DFT results

monoclinic Ru5Ge (P2/m, no. 10), +2% uniaxial strain along [010], other dimensions held | DFT-PBEsol (remark: doubtful: it relaxed to a cell whose proportions differ from the given one's by over 8%) | lowest optical phonon at the zone centre (negative if imaginary): 49.15 cm⁻¹
CaMgRh2C2 (Fmmm) | DFT-PBEsol | lowest optical phonon at the zone centre (negative if imaginary): -35.14 cm⁻¹
tetragonal LaNb2Ru3 (P4/mmm, no. 123) | DFT-HSE06 | lowest optical phonon at the zone centre (negative if imaginary): 62.54 cm⁻¹
KNaGa2Si2 (P4mm) | PET-OMat-S (machine-learned potential) | lowest optical phonon at the zone centre (negative if imaginary): 66.70 cm⁻¹
trigonal Ca3Se2Te (P-3m1, no. 164) | DFT-PBEsol | lowest optical phonon at the zone centre (negative if imaginary): 82.75 cm⁻¹ | mean electronic relative permittivity: 6.284 | mean lattice thermal conductivity at 300 K: 6.268 W/(m K) | lattice thermal conductivity across the c axis at 300 K: 6.198 W/(m K) | lattice thermal conductivity along the c axis at 300 K: 6.407 W/(m K) | mean lattice thermal conductivity at 300 K with a single isotope of each element: 6.532 W/(m K)
rhombohedral HgPbF6 (R-3, no. 148) | DFT-PBEsol (remark: doubtful) | lowest optical phonon at the zone centre (negative if imaginary): 74.58 cm⁻¹ | mean electronic relative permittivity: 3.208 | long-wavelength refractive index (mean over directions): 1.791
Ca3TaO4 (P2/c) | DFT-PBEsol | lowest optical phonon at the zone centre (negative if imaginary): -72.88 cm⁻¹
tetragonal ZrCdAg2 (I-4m2, no. 119) | PET-OMAD-S (machine-learned potential) | lowest optical phonon at the zone centre (negative if imaginary): 115.5 cm⁻¹
InAlSb2 (R3m), on the lattice of InGaSb2 | DFT-PBEsol | lowest optical phonon at the zone centre (negative if imaginary): 28.53 cm⁻¹
Nb5Si (Cmmm) | PET-OMAD-S (machine-learned potential) | lowest optical phonon at the zone centre (negative if imaginary): 105.6 cm⁻¹
orthorhombic B3As2Sb (Imm2, no. 44) | DFT-r2SCAN | lowest optical phonon at the zone centre (negative if imaginary): 148.1 cm⁻¹ | mean lattice thermal conductivity at 300 K: 285.8 W/(m K) | mean lattice thermal conductivity at 300 K with a single isotope of each element: 358.5 W/(m K)
rhombohedral ordered GaP0.2As0.6Sb0.2 (R3m, no. 160), +2.25% uniaxial strain along [11-20] | PET-OMat-S (machine-learned potential) | lowest optical phonon at the zone centre (negative if imaginary): 37.79 cm⁻¹
tetragonal InGa2P3 (I-4m2, no. 119), -1.2% biaxial strain in the (001) plane | DFT-r2SCAN | lowest optical phonon at the zone centre (negative if imaginary): 75.82 cm⁻¹ | mean lattice thermal conductivity at 300 K: 52.18 W/(m K) | lattice thermal conductivity across the c axis at 300 K: 59.02 W/(m K) | mean lattice thermal conductivity at 300 K with a single isotope of each element: 54.73 W/(m K)
cubic CaGeF6 (Fm-3m, no. 225), at 4 GPa | DFT-r2SCAN | lowest optical phonon at the zone centre (negative if imaginary): -81.34 cm⁻¹ | mean electronic relative permittivity: 1.864 | long-wavelength refractive index (mean over directions): 1.365 | birefringence (extraordinary less ordinary index): 0.000
trigonal TiP2O6F2 (P-3m1, no. 164), +1.5% biaxial strain in the (0001) plane | HSE06+D3 | lowest optical phonon at the zone centre (negative if imaginary): 56.65 cm⁻¹
tetragonal ordered Mg0.5Zn0.5Y (P4/mmm, no. 123) | vdW-DF2 | lowest optical phonon at the zone centre (negative if imaginary): 97.05 cm⁻¹
ilmenite-type NaNbO3 (R-3, no. 148) | DFT-r2SCAN | lowest optical phonon at the zone centre (negative if imaginary): 165.4 cm⁻¹ | mean electronic relative permittivity: 3.747 | long-wavelength refractive index (mean over directions): 1.936 | birefringence (extraordinary less ordinary index): -0.385
trigonal ordered ZrS0.5Se0.5Te (P3m1, no. 156), -0.5% uniaxial strain along [11-20] | r2SCAN+D3(BJ) | lowest optical phonon at the zone centre (negative if imaginary): 23.82 cm⁻¹
trigonal GeS2 (P3121, no. 152) | CHGNet 0.3.0 (machine-learned potential) | lowest optical phonon at the zone centre (negative if imaginary): 55.10 cm⁻¹
CsAlSe3 (Cc), +1.6% biaxial strain in the (001) plane | DFT-r2SCAN | lowest optical phonon at the zone centre (negative if imaginary): 25.35 cm⁻¹
trigonal CSi3 (P-3m1, no. 164) | DFT (LDA) | lowest optical phonon at the zone centre (negative if imaginary): 97.12 cm⁻¹
chalcopyrite CdGeAs2, +1.5% uniaxial strain along [110] | DFT-PBEsol | lowest optical phonon at the zone centre (negative if imaginary): 41.79 cm⁻¹
monoclinic Lu2O3 (C2/m) | DFT-PBEsol | lowest optical phonon at the zone centre (negative if imaginary): 63.51 cm⁻¹
orthorhombic SnGe4Si (Imm2, no. 44), at 4.5 GPa | MACE-MPA-0 (machine-learned potential) | lowest optical phonon at the zone centre (negative if imaginary): 68.56 cm⁻¹
tetragonal LaZrAs (P4/nmm, no. 129) | DFT-HSE06 | lowest optical phonon at the zone centre (negative if imaginary): 89.24 cm⁻¹
Y6As2PSb3 (C2/m) | MACE-MPA-0 (machine-learned potential) | lowest optical phonon at the zone centre (negative if imaginary): 76.97 cm⁻¹
trigonal ordered Mg0.25Cd0.75S (P3m1, no. 156) | DFT-PBEsol | lowest optical phonon at the zone centre (negative if imaginary): 34.53 cm⁻¹
hexagonal CsMgBr3 (P63/mmc, no. 194) | DFT-PBEsol | lowest optical phonon at the zone centre (negative if imaginary): 29.66 cm⁻¹
tetragonal TiMnPt2 (I4/mmm, no. 139) | DFT-r2SCAN | lowest optical phonon at the zone centre (negative if imaginary): 96.39 cm⁻¹
hexagonal TaNi6Si4 (P-6m2, no. 187) | DFT-PBEsol | lowest optical phonon at the zone centre (negative if imaginary): 98.86 cm⁻¹ | resistivity from phonons at 300 K (in the basal plane): 59.27 μΩ cm | resistivity from phonons at 300 K (along c): 25.14 μΩ cm | electron-phonon coupling constant λ: 0.273 | electrons' mean free path at 300 K: 4.704 nm
trigonal TaWSe2Te2 (P3m1, no. 156) | rVV10 | lowest optical phonon at the zone centre (negative if imaginary): 18.13 cm⁻¹
cubic Ba2TlTaO6 (Fm-3m, no. 225), -1.6% uniaxial strain along [001] | DFT-r2SCAN | lowest optical phonon at the zone centre (negative if imaginary): -95.90 cm⁻¹